[HISS] interstitial H in the near-interface region of a pseudomorphic In0.5Ga0.5P/GaAs(001) heterostructure, 4.2 Å into the GaAs from interface 1, bonded to 1 As + 1 Ga at charge +1, bonded to 1 Ga at charge -1 (remark: one site in one model; shallow levels aren't counted): stable defect charge at EF − EV = 0, with EV that of GaAs = 1 e, stable charge q at the GaAs conduction-band edge Fermi level position = -1 e